Q: What does DFT-r2SCAN give for the (10-11) face of hexagonal europium (Eu) (#194) (d_slab = 11.6 Å) (remark: doubtful: it includes the strain energy of another functional's geometry)?
A: The surface energy γ is 0.55 J/m².

Task: estimate the DFT-r2SCAN result for a cubic MgZrPd2(110) slab (#225) (d_slab = 9.2 Å).
Answer: electron work function 3.92 eV

Q: What does DFT-PBEsol give for a substitutional Bi impurity at the vanadium site (Bi(V)) in L12 VCo3 (sublattice concentration 1/8)?
A: The DOS within ~0.4 eV of E_F is 1.097 states/eV per atom.

Q: What does DFT-PBEsol give for α-lead monoxide (#129)?
A: The theoretical largest E_g near the Fermi energy is 1.195 eV and the theoretical occupied-unoccupied gap is 1.195 eV.
Experiment gives it a band gap of 1.9 eV (tetragonal, indirect).

Task: estimate the SevenNet-l3i5 (machine-learned potential) result for tetragonal Cr5Ir (#123).
Answer: B_0 195 GPa

Q: What does DFT-HSE06 give for a substitutional Hg impurity at the Cd site (Hg(Cd)) (site 1 of 6) in orthorhombic Cd8S5SeTe2 (#25) (sublattice concentration 1/16) (remark: doubtful: it includes the strain energy of another functional's geometry)?
A: The substitutional energy is 0.86 eV.

Task: estimate the DFT-HSE06 result for a monoclinic Cu4ZnAl(010) slab (#12) (d_slab = 5.2 Å) (remark: doubtful: it includes the strain energy of another functional's geometry).
Answer: surface energy γ 1.44 J/m²

Q: What does DFT-HSE06 give for K substituting for Li in ilmenite-type LiNbO3 (R-3) (1 in 8)?
A: The theoretical largest E_g near the Fermi energy is 5.500 eV and the theoretical occupied-unoccupied gap is 5.500 eV.
In experiments on undoped LiNbO3 (R3c), the optical gap is 3.81 eV (powder, direct allowed Tauc fit, UV-Visible Tauc plot).

Q: What does DFT-r2SCAN give for a substitutional Br impurity at the O site (Br(O)) (site 1 of 2) in Rh2O3(II)-type aluminium oxide (sublattice concentration 1/24)?
A: The net μ_spin per cell is 1 Bohr magnetons and the largest on-site spin moment is 0.068 Bohr magnetons.

Q: What does DFT-r2SCAN give for V substituting for Ti in Ti2Nb3Ge3 (P63/mcm) (1 in 8) (remark: doubtful: the cells may differ in a second way, such as a distortion that only some of them made, so their differences needn't come from the stated change)?
A: The DOS within ~0.4 eV of E_F is 0.771 states/eV per atom.

Task: estimate the DFT-HSE06 result for a neutral Ta-on-W antisite (14-fold site) in HfTa5W6 (C2/m) (24-atom cell, from the pure elements) (remark: doubtful: it includes the strain energy of another functional's geometry).
Answer: formation energy E_f 0.11 eV

Q: What does DFT-r2SCAN give for P substituting for Se (next to 3 Cd and 1 Mg) in MgCd5S2Se4 (R3) (1 in 8)?
A: The net μ_spin per cell is 1 Bohr magnetons and the largest on-site spin moment is 0.411 Bohr magnetons.

Task: estimate the DFT-HSE06 result for an orthorhombic MgHg4SeTe4(010) slab (#44) (d_slab = 6.8 Å) (remark: doubtful: it includes the strain energy of another functional's geometry).
Answer: surface energy γ 0.21 J/m²

Q: What does DFT-r2SCAN give for monoclinic BaAgBiS3 (#11)?
A: The theoretical largest E_g near the Fermi energy is 1.397 eV and the theoretical occupied-unoccupied gap is 1.397 eV.

Task: estimate the DFT-PBEsol result for a substitutional Ni impurity at the Co site (Ni(Co)) (site 3 of 4) in rhombohedral CoPt (#160) (dopant: Ni, 25%).
Answer: unit cell dimension a 2.661 angstrom, length of lattice vector c 51.27 angstrom, average distance from the impurity site to the 12 nearest atoms 2.558 angstrom and relative change in mean atomic volume 0.103 %

Task: estimate the r2SCAN+rVV10 result for the neutral Ir vacancy (V(Ir)) in tetragonal FeIr4Al3 (#123) (32-atom supercell, elemental reference states).
Answer: formation energy E_f 1.16 eV

Q: What does EV93 give for a hexagonal Hf3Zr3AuSb2(10-10) slab (#189) (d_slab = 13.3 Å)?
A: The theoretical bandgap energy is 0.00 eV.

Q: What does optPBE-vdW give for the neutral O vacancy (V(O)) in orthorhombic RaPdO2 (#63) (32-atom supercell, elemental reference states)?
A: The formation energy E_f is 2.75 eV.

Q: What does DFT-r2SCAN give for a substitutional Ba impurity at the Rb site (Ba(Rb)) in tetragonal RbCuC2 (#131) (sublattice concentration 1/8)?
A: The unit cell dimension a is 4.881 angstrom, the length of lattice vector c is 8.178 angstrom, the average distance from the impurity site to the 8 nearest atoms is 3.069 angstrom and the relative change in mean atomic volume is -2.308 %.

Task: estimate the HISS result for a tetragonal Zn2In3(101) slab (#127) (d_slab = 12.6 Å).
Answer: electron work function 4.11 eV

Task: estimate the r2SCAN+SOC result for epsilon-FeSi-type nickel monosilicide.
Answer: DOS within ~0.4 eV of E_F 0.328 states/eV per atom

Q: What does DFT-HSE06 give for the (11-20) surface of Al5PAsSb3 (R3m) (6.3 Å film)?
A: The E_vac − E_CBM is 4.82 eV.

Q: What does DFT-HSE06 give for an orthorhombic LaTaN2O(110) slab (#26) (d_slab = 9.9 Å)?
A: The E_vac − E_CBM is 3.29 eV.

Q: What does HSE03 give for an isolated sheet of trigonal manganese disulphide (MnS2) (#164) (2 ML)?
A: The largest on-site spin moment is 3.427 Bohr magnetons.